Calculated properties

Within ωB97M-V/SMD//B3LYP-D4, the intermediate in the aqueous cleavage of the Si-H bond of Si-H at a corner of a ten-atom cage cut from silicon and capped with H, as on a (111) face (a cluster model of silicon) by F⁻ with NH4⁺ (3 further explicit waters, etchant at 1 mol/L, its parts already together, associative path; at this point: adduct) is found to have a Si-H Wiberg bond order (bond to the leaving group) of 0.89, an intrinsic atomic orbital charge on the central Si of 0.40 e, an intrinsic atomic orbital charge on the leaving H of -0.15 e and a Si-F Wiberg bond order (new bond) of 0.28.